Calculated properties

According to r²SCAN, Y2VIr4Si3 [P-4m2] has a Curie–Weiss temperature of 159 K.

According to r2SCAN+U+rVV10 shifted to the HSE06 gap, CoW2Cl10 [Cc] has a refractive index in the long-wavelength limit of 2.27, an optical permittivity ε_opt of 5.16, a real refractive index (589 nm) of 2.34, an optical birefringence (λ → ∞) of 0.248, a Δn at 589 nm of 0.374 and a threshold energy for direct absorption of 1 per micrometer of 0.58 eV.

At the r²SCAN level, monoclinic Zn2Sn2As3N [C2, monoclinic] shows a 1D u_rms(Zn) at 298 K of 0.103 Å, a 1D u_rms(Sn) at 298 K of 0.088 Å, a 1D u_rms(As) at 298 K of 0.089 Å and a 1D u_rms(N) at 298 K of 0.086 Å.

At the r2SCAN+rVV10 level, Fm-3m LaTe(100) on P41212 SiO2(001) shows an interface dipole potential of -0.44 eV.